Task: estimate the revPBE result for monoclinic Ni5 Pd2(100) in C2/m (4.2 Å thick film).
Answer: WF 4.4 eV

Q: What does GGA-PBE give for tetragonal ordered Zr0.2Ti0.8N(001) in I4/m (8.6 Å thick film)?
A: The WF is 2.6 eV.